Within r2SCAN on HSE06 geometries, the P<sub>Si</sub>-C<sub>Si</sub> associate in low quartz (silica) (q = 0, S = 1/2, approximately C1 symmetry) (remark: this charge is never the stable one) is found to have a total carbon spin population of 0.66 electrons, a total oxygen spin population of 0.31 electrons, a total phosphorus spin population of 0.00 electrons and a total silicon spin population of 0.03 electrons.
Interstitial Si in 4H-SiC (space group P63mc) (4H polytype, charge +3, spin 1/2, about C3v symmetry) was studied in r2SCAN on HSE06 geometries (remark: this charge is never the stable one), where its total carbon spin population equals 0.41 electrons and its total silicon spin population equals 0.59 electrons.
Within HSE06, the H<sub>i</sub>-C<sub>O</sub> associate in monoclinic gallium oxide (0 charge state, spin-1/2, at the O site with 3 Ga neighbors at an average distance of 1.91 Å, near-Cs symmetry) (remark: this charge is never the stable one) is found to have a total carbon spin population of 0.62 electrons, a total gallium spin population of 0.11 electrons, a total hydrogen spin population of 0.05 electrons and a total oxygen spin population of 0.22 electrons.
C on O's site in monoclinic ZrO2 (space group P21/c) (charge +2, spin 1, on the O site with 3 Zr at a mean 2.09 Å, about C1 symmetry) was studied in PBEsol on HSE06 geometries (remark: this charge is never the stable one; the ground state is unsure), where its total carbon spin population equals 1.10 electrons, its total oxygen spin population equals 0.57 electrons and its total zirconium spin population equals 0.33 electrons.
C on O's site next to a vacancy of O in monoclinic HfO2 (space group P21/c) (charge +1, spin 1/2, on the O site with 4 Hf at a mean 2.20 Å and the O site with 3 Hf at a mean 2.08 Å, about C1 symmetry) was studied in HSE06 (remark: this charge is never the stable one), where its total carbon spin population equals 0.69 electrons, its total hafnium spin population equals 0.11 electrons and its total oxygen spin population equals 0.20 electrons.
The v<sub>Si</sub>-C<sub>Si</sub> associate in β-silicon nitride (q = 0, S = 1, approximate C1 symmetry) was studied in PBEsol on HSE06 geometries (remark: the ground state is unsure), where its total carbon spin population equals 0.00 electrons, its total nitrogen spin population equals 1.93 electrons and its total silicon spin population equals 0.07 electrons.
Within PBEsol on HSE06 geometries, Cu<sub>C</sub> in diamond (carbon) (q = -2, S = 1/2, approximate Cs symmetry) is found to have a total carbon spin population of 0.67 electrons and a total copper spin population of 0.33 electrons.
C<sub>i</sub> in diamond cubic silicon (q = -1, S = 1/2, approximate Cs symmetry) was studied in HSE06, where its total carbon spin population equals 0.01 electrons and its total silicon spin population equals 0.98 electrons.